r²SCAN gives V_O + N near the interface of a-HfO2 on a-InGaZn4O7 (1.8 Å into the a-InGaZn4O7 from interface 1) (remark: one site in one model; not checked against measurements) a binding energy of N relative to a free N atom (positive if bound), charge state 0 before and after binding of 3.82 eV. HISS predicts that V_O + N near the interface of a-Al2O3 on a-InGa3Zn2O8 (0.8 Å into the a-InGa3Zn2O8 from interface 2) (remark: one site in one model; a lower structure may be missing; includes a wider rearrangement of the stack; not checked against measurements) has a binding energy of N relative to a free N atom (positive if bound), charge state +2 before and after binding of 0.86 eV, an energy required to remove the N atom to a free atom, with the Fermi level at the VBM of amorphous InGa3Zn2O8 of 4.89 eV and an energy required to remove the N atom to a free atom, with the Fermi level at midgap of amorphous InGa3Zn2O8 of 1.26 eV. HSE gives an O vacancy with added N near the interface of amorphous Al2O3 on amorphous InGaZn4O7 (1.0 Å into the amorphous InGaZn4O7 from interface 1) (remark: one site in one model; not checked against measurements) a binding energy of N relative to a free N atom (positive if bound), charge state 0 before and after binding of 4.77 eV. HISS gives V_O + N near the interface of a-SiO2 on a-InGaZnO4 (0.8 Å into the a-InGaZnO4 from interface 1) (remark: one site in one model; not checked against measurements) a binding energy of N relative to a free N atom (positive if bound), charge state +1 before and after binding of 4.15 eV and a binding energy of N relative to a free N atom (positive if bound), charge state 0 before and after binding of 5.31 eV. HSE predicts that the oxygen vacancy after N addition in the near-interface region of Al2O3 (amorphous) on In2O3(001) (bixbyite) (1.9 Å into the a-Al2O3 from interface 1) (remark: one site in one model; not checked against measurements) has a binding energy of N relative to a free N atom (positive if bound), charge state 0 before and after binding of 5.70 eV. HSE predicts that V_O + N near the interface of a-Al2O3 on a-InGaZnO4 (0.2 Å into the a-InGaZnO4 from interface 1) (remark: one site in one model; a lower structure may be missing; not checked against measurements) has a binding energy with respect to atomic N (positive = exothermic binding) at E_F = E_C of amorphous InGaZnO4 of 3.94 eV. r²SCAN gives V_O + N near the interface of a-HfO2 on a-InGa3Zn2O8 (6.3 Å into the a-InGa3Zn2O8 from interface 1) (remark: one site in one model; a nearby site is lower; a lower state of another sort isn't counted; a lower structure may be missing; not checked against measurements) an energy required to remove the N atom to a free atom, with the Fermi level at the VBM of amorphous InGa3Zn2O8 of 2.51 eV and an energy required to remove the N atom to a free atom, with the Fermi level at midgap of amorphous InGa3Zn2O8 of 3.67 eV. HISS predicts that the oxygen vacancy with added nitrogen near the interface between HfO2 and (001) silicon (0.3 Å into the amorphous HfO2 from interface 1, the upper (001) face of Si against HfO2) (remark: one site in one model; the defect moves or rebonds away from this site; a nearby site is lower; not checked against measurements) has a dissociation energy to release a free N atom with the Fermi level at the CBM of Si (positive if bound) of 7.22 eV. HSE predicts that V_O + N near the interface of a-HfO2 on a-In3GaZn2O8 (6.4 Å into the a-In3GaZn2O8 from interface 1) (remark: one site in one model; a lower structure may be missing; not checked against measurements) has a binding energy with respect to atomic N (positive = exothermic binding) at E_F = E_C of amorphous In3GaZn2O8 of 2.82 eV.